Simulation summary

LiSc2NbN4 (Fmm2), C-on-N substitution (C_N) (next to 1 Li, 1 Nb and 4 Sc), 1 of 16 replaced / r²SCAN / lattice constant a: 6.228 Å / lattice constant b: 9.069 Å / lattice constant c: 6.225 Å / mean distance from the doped site to its 6 nearest neighbours: 2.234 Å / change in volume per atom: 0.545 %
AlB2N3, O-on-N substitution (O_N) in a sheet, x_O = 16.7% / HSE06 (remark: doubtful) / electron affinity: 2.55 eV
Hg2Zn5Se2Te5 (P1), Al-on-Hg substitution (Al_Hg) (next to 4 Te), 1 of 4 replaced / PET-OMAD-S (machine-learned potential) / substitution energy: -0.47 eV
Sr2CuAsO (P21/m) / HSE06 / bulk modulus: 61 GPa
Li4CuNBr2 (Immm), (100) surface plane, d_slab = 9.1 Å / HISS+SOC (remark: doubtful: it includes the strain energy of another functional's geometry) / surface energy: 0.78 J/m2
InNiO3 (R3c), (11-20) surface plane, d_slab = 7.8 Å / r²SCAN+rVV10 / electron affinity: 6.18 eV
Zr3Co8Ni (Cm), neutral vacant Co site (Va_Co) (site 2 of 4), 36-atom supercell / r²SCAN / largest shift of a host atom: 0.058 Å
ordered Hf0.5Ti0.5SiO4 (P3) / r²SCAN / lattice constant a: 5.622 Å / lattice constant c: 9.290 Å
InSbCl6 (P312), neutral He interstitial, 24-atom cell, from the pure elements / MACE-MPA-0+D3(BJ) (machine-learned potential) / formation energy: 0.03 eV
MgPb4Se5 (C2/m), (110) surface plane, d_slab = 12.0 Å / HSE06 / calculated band gap: 1.76 eV
Ag8Sn3 (C2/m) / PET-MAD-S 1.6 (machine-learned potential) / lowest optical phonon at the zone centre (negative if imaginary): 38.88 cm⁻¹
TaCuZn2 (P4mm), (110) surface plane, d_slab = 4.0 Å / mBEEF / density of states within about 0.2 eV of the Fermi level: 0.629 states/eV per atom
vacancy-ordered double perovskite K2RuBr6 / r²SCAN / lattice constant a: 10.32 Å
Mn3Ge (R-3m) / SOGGA11 / net magnetic moment: 1.31 μB/atom; vs expt.: Mn3Ge (D0_22, I4/mmm): saturation moment per atom 0.23 μB (298 K, composition Mn3.4Ge)
TlSe-type In0.5Ga0.5Se (I4/mcm), (100) surface plane, d_slab = 4.1 Å / r²SCAN / electron affinity: 5.32 eV
VMo (Pm-3m), (110) surface plane, d_slab = 8.6 Å / HSE06 / work function: 4.69 eV